Calculated properties

We ran r2SCAN meta-GGA on Bi4Hf3Pd4 [No. 215] and found that its density is 11.27 g/cm³ and its cohesive energy is 4.53 eV/atom.
We ran r2SCAN meta-GGA on InSi6 [No. 63] and found that its density is 3.47 g/cm³, its energy above competing phases is 204 meV/atom, its cohesive energy is 4.14 eV/atom and its states at Fermi level is 0.34 per eV per atom.
When In2PdSe6Si [No. 13] is calculated with r2SCAN+rVV10, the density is 5.39 g/cm³, the energy above competing phases is -4 meV/atom and the cohesive energy is 3.65 eV/atom.
We ran r2SCAN meta-GGA on rhodium monoboride [No. 109] and found that its density is 9.21 g/cm³, its energy above competing phases is 131 meV/atom, its cohesive energy is 6.12 eV/atom and its states at Fermi level is 0.31 per eV per atom.
When Fe2GaO6V [No. 11] is calculated with r2SCAN+U, the density is 4.96 g/cm³ and the energy above competing phases is 32 meV/atom.
When AgFeO4Se [No. 62] is calculated with r2SCAN+U+rVV10, the density is 5.74 g/cm³ and the energy above competing phases is 127 meV/atom.
We ran r2SCAN meta-GGA on GaN2Ti [No. 38] (spin polarization neglected) and found that its density is 5.67 g/cm³, its cohesive energy is 5.41 eV/atom and its states at Fermi level is 0.223 per eV per atom.
We ran r2SCAN meta-GGA on CrFeAl2 [Fm-3m] and found that its density is 5.23 g/cm³, its energy above competing phases is 52 meV/atom, its cohesive energy is 4.02 eV/atom and its states at Fermi level is 0.44 per eV per atom.